First-principles data

Task: estimate the rev-vdW-DF2 result for HI adsorbed on Rh(111) precovered with 1.9 acac per nm² (1.57 nm² cell, acac: acetylacetonate) (remark: this method missed its lab check on clean surfaces; an adsorbed state may be short-lived; the clean surface's cell may differ in width).
Answer: adsorption energy difference from the bare surface (positive if weaker) 0.08 eV